The (110) surface of CrIr5 (space group P4/mmm) (3.8 Å film) was studied in DFT-HSE06, where its calculated bandgap energy equals 0.00 eV.